First-principles data

## Cu2GeSSe2 (Cmc21, No. 36), (010)-plane biaxial strain: +1.2%
HSE06 hybrid DFT results
theoretical E_g: 1.01 eV

## Cr2MgO5 (Cmcm, No. 63)
r2SCAN meta-GGA results
volume: 12.4 Å^3/atom

## CdF6RbSb (P312, No. 149)
r2SCAN meta-GGA results
lowest optical phonon frequency at Γ (imaginary shown as negative): -112.6 cm⁻¹
average electronic part of the relative permittivity: 2.297
isotropically averaged refractive index n(λ → ∞): 1.516
optical anisotropy Δn (n_e − n_o): -0.124

## F5N2P (P1, No. 1)
HSE06+D3(BJ) results
remark: without LO-TO splitting
top zone-centre optical mode: 2473 cm⁻¹